Calculated properties

formula & symmetry & case & functional & remark & electronic DOS in a window of about ±0.4 eV centered on the Fermi energy [states/eV per atom] \\
\hline
Pd$_{12}$TiLa$_3$ & P4/mmm & hafnium-for-lanthanum substitution (site 1 of 2), 1 out of 6 & r²SCAN+SOC & - & 0.234 \\
Zn$_5$Ag$_2$Ru & C2/m & gallium-for-zinc substitution (next to 4 Ru and 8 Zn), 1 out of 20 & DFT (PBEsol) & doubtful: the average over energy may be far from the value at the Fermi level itself, and can even change the other way & 0.371 \\